With DFT (r2SCAN), we obtain for an O atom (bonded to 2 In and 2 Zn; to 3 In and 1 Zn without the defect; 3.40 Å from the defect) at an O vacancy (charge +2; the missing O was bonded to 2 In and 2 Zn; nearest metals Zn at 2.1 Å, Zn at 2.5 Å, In at 2.5 Å, Zn at 2.9 Å and In at 2.9 Å) in amorphous indium-zinc oxide (1:3 In:Zn) (remark: not checked against measurements; a learned potential made the glass; includes a lasting rearrangement of the glass; without the cell's charged background, about 0.2 eV higher per unit of positive charge; with the core hole its sign may differ) an O 1s XPS binding energy shift (initial-state approximation) referenced to the mean of all O sites in the defect-free film of -0.24 eV and an initial-state O 1s core-level binding energy shift relative to the same atom in the defect-free structure of -0.30 eV. Calculations on the point defect As_Zn in ordered ZnSe0.25S0.75 (P-43m) (alloy with ordered site occupancies) with hybrid DFT (HSE06) yield a r_min(As–S), charge state q = 0 of 2.44 angstrom, a distance of the As atom from the lattice site, charge 0 of 0.63 angstrom, a r_min(As–S), charge state q = -1 of 2.49 angstrom and a distance of the As atom from the lattice site, charge -1 of 0.78 angstrom.